tetragonal Al$_4$PtSc$_2$Ge$_2$ [I4/mmm]
functional: WC
electronic density of states near the Fermi level (within about 0.2 eV): 0.389 states/eV per atom